Simulation summary

O vacancy with added 2 H near the interface of orthorhombic Hf0.5Zr0.5O2(100) on amorphous SiO2, 0.3 Å from interface 1, on the orthorhombic Hf0.5Zr0.5O2 side | HSE06 (remark: one site in one model; a metastable level; the passivant doesn't stay bonded at the defect; this method missed its lab check) | defect charge transition energy (+4/+3) above the valence band edge of orthorhombic Hf0.5Zr0.5O2 4.15 eV | defect charge transition energy (+3/+2) above the valence band edge of orthorhombic Hf0.5Zr0.5O2 1.47 eV